Simulation summary

When the TiN/o-Hf0.5Zr0.5O2/TiN stack in short circuit ((001)-oriented Pca2_1 film, N-terminated (111) electrodes) (8 cation planes thick, ordered alloy, rock-salt TiN strained to fit the film, abrupt single-domain model, polarization counted from cubic fluorite, with 1 O added for each outermost cation at its top interface, polarized toward the top interface, at the interface that the polarization points toward) is calculated with r2SCAN+rVV10 (remark: not checked against measurements; an electrode reconstructed; the film reconstructed here), the N_contacts/A for O(film)–Ti(electrode) is 18.9 per nm², the minimum d(O–Ti) across the interface (film O, electrode Ti) is 1.80 angstrom, the average contact length d_avg from oxygen in the film to titanium in the electrode is 2.01 angstrom, the N_contacts/A for Hf(film)–N(electrode) is 1.3 per nm², the minimum d(Hf–N) across the interface (film Hf, electrode N) is 2.86 angstrom and the average contact length d_avg from hafnium in the film to nitrogen in the electrode is 2.86 angstrom.